First-principles data

ωB97X-D3(BJ) run on gaseous W(CO)4(CNMe)⁺, doublet, cation of: tetracarbonyl(methyl isocyanide)tungsten finished: shortest central atom–ligand distance d(W–C) = 1.995 Å, maximum centre-to-ligand W–C distance = 2.174 Å, minimum bond angle θ(C–W–C) = 89 degrees, largest carbon–tungsten–carbon bond angle = 179 degrees
ωB97X-D3(BJ) run on gaseous WCp(CO)2⁺, singlet, cation of: dicarbonyl(cyclopentadienyl)tungsten (remark: a ground state's spin is unsure) finished: shortest central atom–ligand distance d(W–C) = 2.011 Å, maximum centre-to-ligand W–C distance = 2.379 Å, angle C-W-C = 78 degrees, C–W–Ct angle (Ct = cyclopentadienyl centroid) = 118 degrees
ωB97X-D3(BJ) run on gaseous W(CO)5(NH3)⁺, doublet, cation of: amminepentacarbonyltungsten finished: shortest central atom–ligand distance d(W–C) = 2.058 Å, maximum centre-to-ligand W–C distance = 2.097 Å, R_W–N = 2.293 Å, minimum bond angle θ(C–W–C) = 84 degrees, largest carbon–tungsten–carbon bond angle = 179 degrees, θ_min(C–W–N) = 90 degrees
ωB97X-D3(BJ) run on gaseous W(CO)4(NCMe)⁻, doublet, anion of: (acetonitrile)tetracarbonyltungsten finished: shortest central atom–ligand distance d(W–C) = 1.936 Å, maximum centre-to-ligand W–C distance = 2.032 Å, R_W–N = 2.161 Å, minimum bond angle θ(C–W–C) = 89 degrees, largest carbon–tungsten–carbon bond angle = 167 degrees, θ_min(C–W–N) = 89 degrees
ωB97X-D3(BJ) run on gaseous W(CO)4(SMe2), name: tetracarbonyl(dimethyl sulfide)tungsten finished: shortest central atom–ligand distance d(W–C) = 1.931 Å, maximum centre-to-ligand W–C distance = 2.045 Å, R_W–S = 2.479 Å, minimum bond angle θ(C–W–C) = 87 degrees, largest carbon–tungsten–carbon bond angle = 173 degrees, θ_min(C–W–S) = 93 degrees
ωB97X-D3(BJ) run on gaseous W(CO)5(OH2)⁻, doublet, in loosely held pieces, anion of: aquapentacarbonyltungsten finished: W-C distance (min.) = 1.951 Å
PBE0-D3(BJ) run on gaseous WMe6 finished: shortest W-C bond length (center to ligand) = 2.118 Å, longest tungsten-carbon distance from centre to ligand = 2.168 Å, intrinsic atomic orbital charge on the central W = 1.52 e, QTAIM charge on the central W = 2.17 e
ωB97X-D3(BJ) run on gaseous W(CO)4(PH3)⁺, doublet, cation of: tetracarbonyl(phosphine)tungsten finished: shortest central atom–ligand distance d(W–C) = 1.992 Å, maximum centre-to-ligand W–C distance = 2.092 Å, R_W–P = 2.516 Å, minimum bond angle θ(C–W–C) = 87 degrees, largest carbon–tungsten–carbon bond angle = 178 degrees, θ_min(C–W–P) = 87 degrees
ωB97X-D3(BJ) run on gaseous W(CO)3(N2)⁺, doublet, cation of: tricarbonyl(dinitrogen)tungsten finished: shortest central atom–ligand distance d(W–C) = 1.961 Å, maximum centre-to-ligand W–C distance = 2.050 Å, W–N interatomic distance (central atom to ligand) = 2.200 Å, minimum bond angle θ(C–W–C) = 82 degrees, largest carbon–tungsten–carbon bond angle = 94 degrees, θ_min(C–W–N) = 91 degrees
PBE0-D3(BJ) run on gaseous W(CO)5(CNMe), CNMe: methyl isocyanide finished: shortest W-C bond length (center to ligand) = 2.026 Å, longest tungsten-carbon distance from centre to ligand = 2.102 Å, intrinsic atomic orbital charge on the central W = 0.21 e, QTAIM charge on the central W = 1.55 e
ωB97X-D3(BJ) run on gaseous W(C6H6)(CO)3⁺, doublet, cation of: (benzene)tricarbonyltungsten finished: shortest central atom–ligand distance d(W–C) = 2.034 Å, maximum centre-to-ligand W–C distance = 2.399 Å, minimum bond angle θ(C–W–C) = 83 degrees, largest carbon–tungsten–carbon bond angle = 95 degrees, smallest C-W-C6H6 angle = 121 degrees, largest C-W-C6H6 angle = 129 degrees
PBE0-D3(BJ) run on gaseous W(CO)5(N2) finished: shortest W-C bond length (center to ligand) = 1.999 Å, longest tungsten-carbon distance from centre to ligand = 2.045 Å, W-N bond length (central atom to ligand) = 2.115 Å, intrinsic atomic orbital charge on the central W = 0.21 e, QTAIM charge on the central W = 1.56 e